Task: estimate the HSE06 result for a substitutional palladium impurity at the zirconium site (PdZr) in monoclinic zirconium dioxide in P2_1/c, monoclinic (charge -1, spin 1/2, about C1 symmetry, nucleus: Zr with 7 O at 2.00 to 2.32 Å, 3.94 Å from the atom with the most spin) (remark: hardly checked against measurements for such a metal; the isotropic part is numerically unsure by about 3 MHz; the isotropic part lacks core polarization).
Answer: ⁹¹Zr principal hyperfine coupling constant of smallest magnitude -4.15 MHz, A(⁹¹Zr) principal value (middle in magnitude) -4.97 MHz and zirconium-91 principal hyperfine coupling (largest in magnitude) -8.57 MHz